{"compound": "tetragonal Hg₄Pt₃Pd", "space_group": "P4/mmm, no. 123", "method": "GGA-PBEsol", "ρ_calc [g/cm³]": 18.14, "ΔE vs. competing phases [meV atom⁻¹]": 35, "DOS at the Fermi level [per eV per atom]": 0.25}
{"compound": "Nb₂Hg₂O₇ pyrochlore(1 1 0) slab", "method": "r²SCAN", "surface formation energy [J m-2]": 1.59}
{"compound": "Pd2Ta5Mo2N6", "space_group": "P63/mmc", "system": "(0001) surface", "method": "r²SCAN", "remark": "on (0001), with the saddle 0.11 eV below the gas", "Ea(H₂(g) dissociative adsorption, r2SCAN) [eV]": 0}
{"compound": "hexagonal GaWO₆H₃(213̄0) slab", "space_group": "P6₃, no. 173", "method": "r2SCAN+rVV10", "surface formation energy [J m-2]": 0.79}
{"compound": "tetragonal TiO₅Se(0 0 1) slab", "space_group": "P4/n, no. 85", "method": "r2SCAN+U+rVV10", "surface formation energy [J m-2]": 0.58}
{"compound": "Ca4GeSi", "space_group": "Pmc21", "method": "r2SCAN+rVV10", "net magnetization [μ_B/atom]": 0.00}
{"compound": "Hf4Au2Zn", "space_group": "Cmmm", "method": "r²SCAN", "net magnetization [μ_B/atom]": 0.00}
{"compound": "Ti3Os5Ge2", "space_group": "P4/mbm", "method": "r²SCAN", "compression modulus [GPa]": 240}
{"compound": "trigonal Ag₃O(21̄1̄1) slab", "space_group": "P3̄1m, no. 162", "method": "r²SCAN", "surface formation energy [J m-2]": 0.87}
{"compound": "monoclinic GaAsO₄", "space_group": "P2/c, no. 13", "system": "v_O×, O-rich", "method": "r²SCAN", "E_f [eV]": 2.82}
{"compound": "monoclinic MgBaLi₂Te₃(1 1 1) slab", "space_group": "C2/m, no. 12", "method": "r²SCAN", "surface formation energy [J m-2]": 0.36}
{"compound": "Zn12Sn5Si7N24", "space_group": "C2", "system": "(20-1) surface", "method": "r²SCAN", "surface formation energy [J m-2]": 1.97}
{"compound": "orthorhombic C₃F₄", "space_group": "Pbcn, no. 60", "system": "B_C", "method": "the study of a defect (r2SCAN+rVV10, along one configuration coordinate)", "Huang-Rhys factor of the defect": 9.6, "room-temperature linewidth of the acceptor emission band [eV]": 0.74}
{"compound": "orthorhombic LiSbSeS", "space_group": "Pnma, no. 62", "method": "the RPA on parting layers (on PBEsol's orbitals, with r2SCAN+rVV10's spacing and relaxation)", "RPA interlayer binding energy [meV/Å²]": 44.6}
{"compound": "Sc3SbTe3", "space_group": "P-3", "method": "r2SCAN+rVV10", "compression modulus [GPa]": 47}
{"compound": "orthorhombic HgAg₃(1 0 0) slab", "space_group": "Amm2, no. 38", "system": "slab: large", "method": "r²SCAN", "Ead of S using r²SCAN [eV]": -0.38}
{"compound": "triclinic Mn₃Lu₂O₆", "space_group": "P1̄, no. 2", "system": "ion: Cu, by: interstitial, directions: 1", "method": "a search for hops corrected in HSE06 (with a learned potential, which alone relaxed some or all structures)", "Em (Cu_i, lowest-barrier path, HSE06) [eV]": 1.17}
{"compound": "rhombohedral Er₃O₃SeCl", "space_group": "R3̄m, no. 166", "method": "r2SCAN+rVV10", "energy barrier for interlayer sliding [meV/Å²]": 1.12, "barrier height for layer gliding (at the higher-barrier gap where there are two) [meV/Å²]": 1.12}
{"compound": "tetragonal ordered AlSb₀.₇₅As₀.₂₅(1 0 2) slab", "space_group": "I4̄2m, no. 121", "method": "r2SCAN+rVV10", "surface formation energy [J m-2]": 0.79}
{"compound": "orthorhombic TiNiF₈", "space_group": "Pnma, no. 62", "method": "r2SCAN+rVV10", "compression modulus [GPa]": 45}
{"compound": "rhombohedral BaBON(112̄0) slab", "space_group": "R3c, no. 161", "method": "r²SCAN", "remark": "a learned potential puts a cut that couldn't be used 0.09 J/m² lower", "semilocal EA [eV]": -1.03, "semi-local DFT ionization potential (IP) [eV]": 2.23}
{"compound": "rhombohedral ZrCuNS", "space_group": "R3̄m, no. 166", "method": "HSE", "calculated electronic band gap [eV]": 0.49}
{"compound": "Ba3AgWO6F", "space_group": "P21", "method": "r²SCAN", "net magnetization [μ_B/atom]": 0.00}
{"compound": "tetragonal SnGe₂", "space_group": "I4₁/amd, no. 141", "method": "r²SCAN", "compression modulus [GPa]": 58}
{"compound": "rhombohedral W₉Sc₇C₁₆(101̄4) slab", "space_group": "R3̄m, no. 166", "method": "RPBE", "E_ads(H) from RPBE [eV]": -0.35}
{"compound": "triclinic AgSc₁₅O₄₀Se₈", "space_group": "P1, no. 1", "method": "HSE", "calculated electronic band gap [eV]": 2.56}
{"compound": "orthorhombic PbO", "space_group": "Aem2, no. 39", "method": "r2SCAN+rVV10", "elastic shear modulus [GPa]": 15, "modulus of elasticity in tension [GPa]": 39}
{"compound": "Ta3Au2C2", "space_group": "R-3m", "method": "r²SCAN", "elastic shear modulus [GPa]": 85, "modulus of elasticity in tension [GPa]": 225}
{"compound": "triclinic Al₇Ga₈Cu₁₆LaTe₃₂", "space_group": "P1, no. 1", "system": "nonmagnetic calculation", "method": "HSEsol", "ρ_calc [g/cm³]": 5.75}
{"compound": "trigonal Pr₁₈LiCs₁₇S₃₆", "space_group": "P3m1, no. 156", "method": "HSEsol", "enthalpy of formation [eV per atom]": -2.02}
{"compound": "monoclinic Al₆Ag₂AsP₃S₄", "space_group": "Pm, no. 6", "method": "HSE", "calculated minimum direct energy gap [eV]": 2.86}
{"compound": "orthorhombic GaPdLa₂", "space_group": "Imma, no. 74", "method": "r²SCAN", "ρ_calc [g/cm³]": 7.04, "ΔE vs. competing phases [meV atom⁻¹]": 13, "cohesive energy (E_coh) [eV per atom]": 4.46, "DOS at the Fermi level [per eV per atom]": 0.69}